KPaCl6 in #216 | r2SCAN+rVV10 | density: 3.06 g/cm³ | energy above competing phases: 18 meV/atom | cohesive energy: 4.18 eV/atom
Cs2Li2Al3Cl13 in #1 | r2SCAN+rVV10 | density: 2.59 g/cm³ | cohesive energy: 3.71 eV/atom
BaSr2W2O9 in #166 | DFT (r2SCAN) | density: 7.38 g/cm³ | cohesive energy: 6.26 eV/atom
K2V7O11 in #5 | r2SCAN+U | density: 4.28 g/cm³ | energy above competing phases: 19 meV/atom
Cu2MnO4 in #65 | DFT (r2SCAN) | density: 5.68 g/cm³ | energy above competing phases: 95 meV/atom | cohesive energy: 4.40 eV/atom | states at Fermi level: 0.22 per eV per atom
BaMg4Si3 in #123 | DFT-PBE | density: 2.88 g/cm³ | energy above competing phases: -11 meV/atom | cohesive energy: 2.98 eV/atom | states at Fermi level: 0.18 per eV per atom
TlBiOF2 in #11 | DFT (r2SCAN) | density: 7.75 g/cm³ | energy above competing phases: 37 meV/atom | cohesive energy: 3.68 eV/atom
Rb4LiAgO4 in #12 | DFT (r2SCAN) | density: 4.85 g/cm³ | energy above competing phases: 64 meV/atom | cohesive energy: 3.00 eV/atom
delafossite CuCoO2 in R-3m | DFT-PBEsol | density: 6.65 g/cm³
ScOsGa2 in #123 | DFT (r2SCAN) | density: 9.62 g/cm³ | cohesive energy: 4.76 eV/atom | states at Fermi level: 0.44 per eV per atom
MgTi2Se4 in #227 | DFT (r2SCAN) | density: 4.47 g/cm³ | energy above competing phases: 52 meV/atom | cohesive energy: 4.37 eV/atom | states at Fermi level: 0.50 per eV per atom
CsGaTe2 in I-4m2 | DFT (r2SCAN) | density: 5.15 g/cm³ | energy above competing phases: 94 meV/atom | cohesive energy: 2.83 eV/atom